First-principles data

Within r2SCAN+rVV10, GeMo2O7 (P2_1, monoclinic) is found to have a formation energy from the elements of -2.03 eV/atom. Lu2O6Sr3 (C2/m, monoclinic) was studied in r²SCAN, where its density equals 6.62 g/cc and its energy of cohesion equals 6.07 eV/atom.